{"compound": "(212)-oriented NiGe contact on (001)-oriented germanium, with sulfur substituted for germanium at the interface", "system": "areal density 1.55 × 10¹⁴ cm⁻²", "method": "DFT-HSE06", "remark": "a nearly equal site gives another shift; the contact is strongly strained; an idealized interface; the same calculation in r2SCAN failed its lab check", "ΔE vs. main interface site (Ge site, Ge interior) [eV]": 1.78, "energy at the substitutional site in the third Ge atomic layer relative to the main interface site [eV]": 0.57, "substitutional impurity energy in the first atomic plane of germanium, referenced to the principal interfacial site [eV]": 0.00, "E(Ge site, bulk NiGe) − E(main interface site) [eV]": 0.60}
{"compound": "(001)-oriented PdSi contact on (111)-oriented silicon, with arsenic substituted for silicon at the interface", "system": "areal density 1.3 × 10¹⁴ cm⁻²", "method": "DFT-HSE06", "remark": "an idealized interface; the same calculation in r2SCAN failed its lab check", "ΔE vs. main interface site (Si site, Si interior) [eV]": 0.64, "energy at the substitutional site in the third Si atomic layer relative to the main interface site [eV]": 0.23, "substitutional impurity energy in the first atomic plane of silicon, referenced to the principal interfacial site [eV]": 0.03, "energy change on moving the impurity from the main interface site to the Si site in the first atomic layer of PdSi [eV]": 0.00, "E(Si site, bulk PdSi) − E(main interface site) [eV]": 0.72}
{"compound": "interstitial chlorine atom at the interface of AlAs grown on (001)-oriented GaAs", "system": "areal density 1.56 × 10¹⁴ cm⁻²", "method": "DFT-HSE06", "energy of an interstitial in GaAs away from the interface, relative to the main interface site [eV]": 0.40, "energy change on moving from the main interface site to an interstitial site in the interface [eV]": 0.00}
{"compound": "Cl as an interstitial at the interface of SiO2 on Si(001), graded model", "system": "1.69×10¹⁴ per cm²", "method": "DFT-r2SCAN", "remark": "another sort of site lies lower; energies inside the insulator are largely the cost of charging the slab; a lone dopant may differ; an idealized interface; this method failed its lab check", "E_rel of an interstitial in bulk Si vs. the main interface site [eV]": 2.32, "relative defect energy of X_O in the interface, referred to the main interface site [eV]": -0.25, "energy change on moving from the main interface site to an interstitial site in the interface [eV]": 0.00, "energy of an interstitial in SiO2 away from the interface, relative to the main interface site [eV]": 1.01, "E(O site, bulk SiO2) − E(main interface site) [eV]": 0.59}
{"compound": "Se_Ge or Se_Si substitutional defect at the NiSi0.5Ge0.5(10-1)/Si0.5Ge0.5(111) interface", "system": "areal density 1.88 × 10¹⁴ cm⁻²", "method": "DFT-HSE06", "remark": "an idealized interface; the same calculation in r2SCAN failed its lab check", "E(Ge site, bulk Si0.5Ge0.5) − E(main interface site) [eV]": 2.69, "E_rel (replacing Ge, Si0.5Ge0.5 atomic layer 3, ref. main interface site) [eV]": 1.95, "energy change on moving the impurity from the main interface site to the Ge site in the first atomic layer of NiSi0.5Ge0.5 [eV]": 0.00, "E(Ge site, bulk NiSi0.5Ge0.5) − E(main interface site) [eV]": 1.75}
{"compound": "Cl as an interstitial at the interface of TiGe2(010) on Ge(001)", "system": "1.24×10¹⁴ per cm²", "method": "DFT-HSE06", "remark": "another sort of site lies lower; the contact is strongly strained; an idealized interface; the same calculation in r2SCAN failed its lab check", "E_rel of an interstitial in bulk Ge vs. the main interface site [eV]": 3.04, "energy change on moving the impurity from the main interface site to the Ge site in the first atomic layer of TiGe2 [eV]": -0.13, "energy change on moving from the main interface site to an interstitial site in the interface [eV]": 0.00, "energy of an interstitial in TiGe2 away from the interface, relative to the main interface site [eV]": 3.79}
{"compound": "interstitial copper impurity at the film-substrate interface of GaAs on Ge(110)", "system": "areal density 1.46 × 10¹⁴ cm⁻²", "method": "DFT-HSE06", "remark": "another sort of site lies lower", "E_rel of an interstitial in bulk Ge vs. the main interface site [eV]": 0.01, "substitutional impurity energy in the first atomic plane of germanium, referenced to the principal interfacial site [eV]": -0.17, "energy change on moving from the main interface site to an interstitial site in the interface [eV]": 0.00, "energy of an interstitial in GaAs away from the interface, relative to the main interface site [eV]": 0.21}
{"compound": "(110)-oriented PtSi contact on (111)-oriented silicon, with phosphorus substituted for silicon at the interface", "system": "areal density 1.3 × 10¹⁴ cm⁻²", "method": "DFT-HSE06", "remark": "an idealized interface; the same calculation in r2SCAN failed its lab check", "ΔE vs. main interface site (Si site, Si interior) [eV]": 0.61, "energy at the substitutional site in the third Si atomic layer relative to the main interface site [eV]": 0.30, "substitutional impurity energy in the first atomic plane of silicon, referenced to the principal interfacial site [eV]": 0.00, "energy change on moving from the main interface site to an interstitial site in the interface [eV]": -0.11, "E(Si site, bulk PtSi) − E(main interface site) [eV]": 1.23}
{"compound": "Si→P substitution at the Pt2Si(001)/Si(001) junction interface", "system": "areal density 1.69 × 10¹⁴ cm⁻²", "method": "DFT-r2SCAN", "remark": "the contact is strongly strained; an idealized interface; this method failed its lab check", "ΔE vs. main interface site (Si site, Si interior) [eV]": 0.23, "ΔE (substituting for Si in Si atomic layer 7, with respect to the main interfacial site) [eV]": 0.18, "energy at the substitutional site in the third Si atomic layer relative to the main interface site [eV]": 0.00, "ΔE (substituting for Si in Si atomic layer 2, relative to the main interface site) [eV]": 0.13, "substitutional impurity energy in the first atomic plane of silicon, referenced to the principal interfacial site [eV]": 0.05, "energy change on moving the impurity from the main interface site to the Si site in the first atomic layer of Pt2Si [eV]": 0.41}
{"compound": "interstitial H at the type-B CoSi2(111)/Si(111) interface", "system": "areal density 1.95 × 10¹⁴ cm⁻²", "method": "DFT-HSE06", "remark": "the contact is strongly strained; a lone dopant may differ; an idealized interface; the same calculation in r2SCAN failed its lab check", "E_rel of an interstitial in bulk Si vs. the main interface site [eV]": 1.44, "energy change on moving from the main interface site to an interstitial site in the interface [eV]": 0.00, "energy of an interstitial in CoSi2 away from the interface, relative to the main interface site [eV]": 0.44}